Computed values

| formula | space group | functional | result |
|---|---|---|---|
| TaNiIr | P63/mmc | r2SCAN | imaginary part of the interband dielectric function at 0.5 eV 44; imaginary part of the interband dielectric function at 0.75 eV 44; imaginary part of the interband dielectric function at 1 eV 33; imaginary part of the interband dielectric function at 1.25 eV 34; imaginary part of the interband dielectric function at 1.5 eV 28; imaginary part of the interband dielectric function at 2 eV 17 |
| Zr4In3 | P6/mmm | r2SCAN | imaginary part of the interband dielectric function at 0.5 eV 38; imaginary part of the interband dielectric function at 0.75 eV 58; imaginary part of the interband dielectric function at 1 eV 43; imaginary part of the interband dielectric function at 1.25 eV 28; imaginary part of the interband dielectric function at 1.5 eV 23; imaginary part of the interband dielectric function at 2 eV 22 |
| cubic Rh4 Sn1 Y1 | F-43m, No. 216 | r2SCAN | imaginary part of the interband dielectric function at 0.5 eV 118; imaginary part of the interband dielectric function at 0.75 eV 73; imaginary part of the interband dielectric function at 1 eV 56; imaginary part of the interband dielectric function at 1.25 eV 38; imaginary part of the interband dielectric function at 1.5 eV 49; imaginary part of the interband dielectric function at 2 eV 28 |
| orthorhombic Ca1 Mg2 Pd1 | Cmcm, No. 63 | r2SCAN | imaginary part of the interband dielectric function at 3 eV 5.6; imaginary part of the interband dielectric function at 5 eV 2.8 |
| L12 Ni3Sn | Pm-3m | r2SCAN | imaginary part of the interband dielectric function at 3 eV 8.7; imaginary part of the interband dielectric function at 5 eV 8.6 |
| Pd2CuIn | I4/mmm | r2SCAN | imaginary part of the interband dielectric function at 3 eV 8.1; imaginary part of the interband dielectric function at 5 eV 5.8 |
| Mg2RhIn | P4/mmm | r2SCAN | imaginary part of the interband dielectric function at 3 eV 11; imaginary part of the interband dielectric function at 5 eV 4.4 |
| orthorhombic Mg5 Pt6 Zn1 | Cmmm, No. 65 | r2SCAN | imaginary part of the interband dielectric function at 3 eV 11; imaginary part of the interband dielectric function at 5 eV 5.1 |
| orthorhombic Au3 Zn5 | Cmmm, No. 65 | r2SCAN | imaginary part of the interband dielectric function at 0.5 eV 69; imaginary part of the interband dielectric function at 0.75 eV 37; imaginary part of the interband dielectric function at 1 eV 27; imaginary part of the interband dielectric function at 1.25 eV 26; imaginary part of the interband dielectric function at 1.5 eV 22; imaginary part of the interband dielectric function at 2 eV 15 |
| tetragonal La1 Pd8 Pt4 | I4/mmm, No. 139 | r2SCAN | imaginary part of the interband dielectric function at 0.5 eV 125; imaginary part of the interband dielectric function at 0.75 eV 72; imaginary part of the interband dielectric function at 1 eV 48; imaginary part of the interband dielectric function at 1.25 eV 36; imaginary part of the interband dielectric function at 1.5 eV 26; imaginary part of the interband dielectric function at 2 eV 19 |
| hexagonal Al1 Au1 C2 Ti4 | P-6m2, No. 187 | r2SCAN | imaginary part of the interband dielectric function at 3 eV 13; imaginary part of the interband dielectric function at 5 eV 11 |
| rhombohedral In2 Ni3 Te2 | R-3m, No. 166 | r2SCAN | imaginary part of the interband dielectric function at 0.5 eV 47; imaginary part of the interband dielectric function at 0.75 eV 34; imaginary part of the interband dielectric function at 1 eV 24; imaginary part of the interband dielectric function at 1.25 eV 19; imaginary part of the interband dielectric function at 1.5 eV 17; imaginary part of the interband dielectric function at 2 eV 17 |
| tetragonal Ba1 Si1 Sn1 Zn2 | I4mm, No. 107 | r2SCAN | imaginary part of the interband dielectric function at 0.5 eV 18; imaginary part of the interband dielectric function at 0.75 eV 15; imaginary part of the interband dielectric function at 1 eV 15; imaginary part of the interband dielectric function at 1.25 eV 19; imaginary part of the interband dielectric function at 1.5 eV 20; imaginary part of the interband dielectric function at 2 eV 23 |
| YPd7Ga2 | I4/mmm | r2SCAN | imaginary part of the interband dielectric function at 0.5 eV 22; imaginary part of the interband dielectric function at 0.75 eV 44; imaginary part of the interband dielectric function at 1 eV 37; imaginary part of the interband dielectric function at 1.25 eV 24; imaginary part of the interband dielectric function at 1.5 eV 33; imaginary part of the interband dielectric function at 2 eV 26 |
| rhombohedral Ce1 Ru3 Y3 | R3m, No. 160 | r2SCAN | imaginary part of the interband dielectric function at 3 eV 19; imaginary part of the interband dielectric function at 5 eV 7.8 |
| orthorhombic Pt1 Rh1 Ru1 | Imm2, No. 44 | r2SCAN | imaginary part of the interband dielectric function at 3 eV 18; imaginary part of the interband dielectric function at 5 eV 4.0 |
| tetragonal Cu1 Ni2 Sc1 | P4/mmm, No. 123 | r2SCAN | imaginary part of the interband dielectric function at 3 eV 19; imaginary part of the interband dielectric function at 5 eV 7.1 |
| NiPd2Zn5 | I4/mmm | r2SCAN | imaginary part of the interband dielectric function at 3 eV 9.0; imaginary part of the interband dielectric function at 5 eV 7.2 |
| orthorhombic Ca2 In3 Zn1 | Pmm2, No. 25 | r2SCAN | imaginary part of the interband dielectric function at 0.5 eV 30; imaginary part of the interband dielectric function at 0.75 eV 13; imaginary part of the interband dielectric function at 1 eV 6.3; imaginary part of the interband dielectric function at 1.25 eV 8.3; imaginary part of the interband dielectric function at 1.5 eV 25; imaginary part of the interband dielectric function at 2 eV 22 |
| orthorhombic Ru1 Ti6 Zn5 | Cmmm, No. 65 | r2SCAN | imaginary part of the interband dielectric function at 0.5 eV 49; imaginary part of the interband dielectric function at 0.75 eV 42; imaginary part of the interband dielectric function at 1 eV 38; imaginary part of the interband dielectric function at 1.25 eV 33; imaginary part of the interband dielectric function at 1.5 eV 36; imaginary part of the interband dielectric function at 2 eV 24 |
| orthorhombic Bi1 In1 La1 Sn1 | Pmmm, No. 47 | r²SCAN+rVV10 | imaginary part of the interband dielectric function at 3 eV 13; imaginary part of the interband dielectric function at 5 eV 6.3 |
| tetragonal Sb1 Sn1 Te2 | P4/mmm, No. 123 | r²SCAN+rVV10 | imaginary part of the interband dielectric function at 3 eV 8.1; imaginary part of the interband dielectric function at 5 eV 1.5 |
| hexagonal In1 Y1 Zn1 | P6_3mc, No. 186 | r2SCAN | imaginary part of the interband dielectric function at 0.5 eV 3.4; imaginary part of the interband dielectric function at 0.75 eV 2.9; imaginary part of the interband dielectric function at 1 eV 31; imaginary part of the interband dielectric function at 1.25 eV 26; imaginary part of the interband dielectric function at 1.5 eV 51; imaginary part of the interband dielectric function at 2 eV 20 |
| Hf3NiZn2Al3 | P-62m | r2SCAN | imaginary part of the interband dielectric function at 0.5 eV 33; imaginary part of the interband dielectric function at 0.75 eV 22; imaginary part of the interband dielectric function at 1 eV 26; imaginary part of the interband dielectric function at 1.25 eV 32; imaginary part of the interband dielectric function at 1.5 eV 30; imaginary part of the interband dielectric function at 2 eV 26 |
| AuTeSe | P3m1 | r²SCAN+rVV10 | imaginary part of the interband dielectric function at 3 eV 4.5; imaginary part of the interband dielectric function at 5 eV 3.7 |
| Pt3Ag2 | I4/mmm | r2SCAN | imaginary part of the interband dielectric function at 3 eV 10; imaginary part of the interband dielectric function at 5 eV 4.4 |
| orthorhombic Al1 Mg2 | Cmcm, No. 63 | r2SCAN | imaginary part of the interband dielectric function at 0.5 eV 154; imaginary part of the interband dielectric function at 0.75 eV 109; imaginary part of the interband dielectric function at 1 eV 66; imaginary part of the interband dielectric function at 1.25 eV 46; imaginary part of the interband dielectric function at 1.5 eV 32; imaginary part of the interband dielectric function at 2 eV 16 |
| rhombohedral O12 Se1 Tl6 | R-3, No. 148 | r2SCAN | imaginary part of the interband dielectric function at 3 eV 2.6; imaginary part of the interband dielectric function at 5 eV 3.7 |
| monoclinic Al4 La3 Pd2 | C2/m, No. 12 | r2SCAN | imaginary part of the interband dielectric function at 3 eV 10; imaginary part of the interband dielectric function at 5 eV 8.5 |
| tetragonal Cu6 Si2 Y1 | P4/mmm, No. 123 | r2SCAN | imaginary part of the interband dielectric function at 3 eV 12; imaginary part of the interband dielectric function at 5 eV 7.9 |
| rhombohedral Ga1 Sc2 Zn16 | R3m, No. 160 | r2SCAN | imaginary part of the interband dielectric function at 0.5 eV 71; imaginary part of the interband dielectric function at 0.75 eV 65; imaginary part of the interband dielectric function at 1 eV 50; imaginary part of the interband dielectric function at 1.25 eV 34; imaginary part of the interband dielectric function at 1.5 eV 33; imaginary part of the interband dielectric function at 2 eV 30 |
| tetragonal Al3 Ba1 Ga4 | P4/mmm, No. 123 | r2SCAN | imaginary part of the interband dielectric function at 0.5 eV 90; imaginary part of the interband dielectric function at 0.75 eV 57; imaginary part of the interband dielectric function at 1 eV 34; imaginary part of the interband dielectric function at 1.25 eV 28; imaginary part of the interband dielectric function at 1.5 eV 24; imaginary part of the interband dielectric function at 2 eV 27 |